Calculated properties

Compound & Symmetry & System & Functional & Remark & Mean transverse strain ε$_{trans}$ [%] \\
\hline
SnBi4S7 & P-3m1 & -1.2% uniaxial strain along [11-20] & r2SCAN+rVV10 & - & 0.405 \\
AlAsSiSe & No. 156 & ε_[11$\bar{2}$0] = +2%, uniaxial & HSE06+D3 & - & -0.577 \\
Ti$_6$O & No. 162 & ε_[11$\bar{2}$0] = +2%, uniaxial & r2SCAN & - & -0.588 \\
NaLi$_2$MoF$_6$ & No. 148 & ε_[0001] = +1.5%, uniaxial & HSE06 & - & -0.470 \\
alpha-germanium monotelluride & No. 160 & ε_[1$\bar{1}$00] = -1%, uniaxial & HSE06 & - & 0.343 \\
SiGe$_7$ & No. 115 & ε_[110] = -1%, uniaxial & HSE06 & - & 0.265 \\
Zr2As & I4/mmm & -1% uniaxial strain along [001] & r2SCAN & - & 0.255 \\
BeTe & P42/mnm & +2% uniaxial strain along [110] & r2SCAN & - & -0.591 \\
Mg$_2$Cd$_3$Se$_3$Te$_2$ & No. 160 & ε_[0001] = -1.2%, uniaxial & HSE06 & - & 0.350 \\
CaNi4O8 & R-3m & -1% uniaxial strain along [0001] & r2SCAN & - & 0.123 \\
VSe & P63/mmc & -1% uniaxial strain along [0001] & r2SCAN & not the ground state & 0.259 \\
Co$_2$AgAl & No. 156 & ε_[1$\bar{1}$00] = +1%, uniaxial & r2SCAN & - & -0.326 \\
CdAs2 & I4122 & -0.8% uniaxial strain along [001] & HSE06 & - & 0.290 \\
Ta5V & P4/mmm & +1.5% uniaxial strain along [110] & r2SCAN & - & -0.529 \\
Cu$_2$Bi$_2$O$_2$SSe & No. 99 & ε_[001] = +1.2%, uniaxial & r2SCAN+D3(BJ) & - & -0.332 \\
w-boron nitride & - & ε_[1$\bar{1}$00] = -2.4%, uniaxial & r2SCAN & - & 0.237 \\
Sn$_3$Pt$_2$S$_8$Se$_2$ & No. 156 & ε_[11$\bar{2}$0] = -1.5%, uniaxial & r2SCAN+D3(BJ) & - & 0.503 \\
Sb$_2$Se$_2$Te & No. 166 & ε_[0001] = -2%, uniaxial & rev-vdW-DF2 & - & 0.521 \\
ScBiS$_3$ & No. 161 & ε_[1$\bar{1}$00] = -0.8%, uniaxial & HSE06 & - & 0.278 \\
LaScGa$_2$ & No. 123 & ε_[001] = -1%, uniaxial & r2SCAN & - & 0.327 \\
hexagonal zinc telluride & No. 186 & ε_[0001] = +1.5%, uniaxial & r2SCAN & - & -0.308 \\
RbInO$_2$ & No. 166 & ε_[0001] = +1.5%, uniaxial & r2SCAN & - & -0.260 \\
Al$_8$P$_4$As$_3$Sb & No. 156 & ε_[11$\bar{2}$0] = -1.5%, uniaxial & r2SCAN & - & 0.349 \\
SrRhSn & No. 129 & ε_[110] = +1%, uniaxial & r2SCAN & - & -0.307 \\
CaCdAsH & No. 186 & ε_[11$\bar{2}$0] = +0.5%, uniaxial & r2SCAN & - & -0.136 \\
tetragonal hafnium dioxide & - & ε_[001] = +3%, uniaxial & HSE06 & - & -0.258 \\
delafossite LaCuO$_2$ & - & ε_[11$\bar{2}$0] = +2%, uniaxial & HSE06 & - & -0.543 \\
NiO & R-3m & -2% uniaxial strain along [1-100] & PBEsol & - & 0.762 \\
Sn3Se4Te2 & P-3m1 & -1.6% uniaxial strain along [11-20] & r2SCAN+D3(BJ) & - & 0.555 \\
Sr3CaBr8 & I4/mmm & +1.5% uniaxial strain along [001] & HSE06 & - & -0.253 \\
BaSi2 & P6/mmm & -1% uniaxial strain along [11-20] & r2SCAN & - & 0.435 \\
Pt$_3$Au$_2$Cu & No. 164 & ε_[1$\bar{1}$00] = -1.5%, uniaxial & r2SCAN & - & 0.547 \\